First-principles data

a shorted capacitor of polar (Pca21) ZrO2 (001) between Ti-ended TiN(111) electrodes (8 cation planes thick, rock-salt TiN strained to fit the film, abrupt single-domain model, polarization counted from cubic fluorite, with 1/2 N added for each outermost cation at its top interface, polarized away from the top interface) was studied in LDA on r²SCAN+rVV10 geometries (remark: not checked against measurements; includes any change in the interface's reconstruction), where its energy change from the stoichiometric interface (relative to N2 at 0 K, uncorrected) equals -3.81 eV per N added.
the TaN/o-Hf0.5Zr0.5O2/TaN stack in short circuit ((001)-oriented Pca2_1 film, Ta-terminated (111) electrodes) (monodomain ordered-alloy film 8 cation layers thick, rock-salt TaN strained into registry with it, atomically sharp interfaces, cubic fluorite taken as zero polarization, N added to the top interface at 1/2 per outermost cation, Pup state (toward the top electrode)) was studied in LDA on r²SCAN+rVV10 geometries (remark: not checked against measurements; an electrode reconstructed; the film became distorted at an interface; an electrode reconstructed in the reference capacitor; includes any change in the interface's reconstruction), where its energy change from the stoichiometric interface (relative to N2 at 0 K, uncorrected) equals -3.49 eV per N added.